## Y2Ir2O7 (yttrium iridate) [Fd-3m], isolated Al solute atom
DFT (r2SCAN) results
remark: it replaces Ir; with a chemical potential of -0.79 eV for the replaced atom
heat of solution from its element: -6.36 eV

## CrMoF6 [R-3], (01-12) facet, terminated by F over 2 F
r2SCAN+U results
outer atoms move out from slab middle (F): -0.13 Å

## tetragonal copper cadmium germanium selenide, Sb atom occupying a Ge lattice site (Sb_Ge), Δμ at the growth limit of lowest defect ΔHf
r2SCAN with HSE06 band edges results
formation energy with Fermi level in mid gap: 0.93 eV

## ZnInPS [R3m], Li atom occupying a Zn lattice site (Li_Zn), Δμ at the growth limit of lowest defect ΔHf
r2SCAN with HSE06 band edges results
formation energy with Fermi level at valence band top (charge 0): 0.90 eV
formation energy with Fermi level at valence band top (charge -1): 0.96 eV

## GaN (gallium(III) nitride), Sn atom occupying a Ga lattice site neighboring an O atom occupying a N lattice site (Sn_Ga–O_N)
DFT (r2SCAN) results
lowest energy found relative to the nearest pair (charge +2, 3.23 Å apart): -0.25 eV
lowest energy found relative to the nearest pair (charge +2, 3.73 Å apart): -0.32 eV
lowest energy found relative to the nearest pair (charge +2, 3.74 Å apart): -0.33 eV
lowest energy found relative to the nearest pair (charge +2, 4.54 Å apart): -0.38 eV

## double perovskite LiSm2OsO6, (001) facet, terminated by half a plane of Sm2O2 over 2 O, LiOs, 2 O, Sm2O2 and 2 O, from the bulk band edges
hybrid DFT (HSE06) results
remark: 4f levels left out
ionization energy: 3.79 eV

## Na3VF6 [P21/c], (10-1) surface, ending in F over F, from the bulk band edges
r2SCAN+U results
ionization energy: 5.73 eV

## Si (elemental silicon), substitutional S atom neighboring a substitutional Au atom (S_Si–Au_Si)
DFT (r2SCAN) results
remark: at or just beyond a band edge in HSE06
transition level above valence band (+2/+1): -0.12 eV